Computed values

With LAK, we obtain for CsScS2 in R-3m, No. 166 a volume of 26.6 Å³/atom.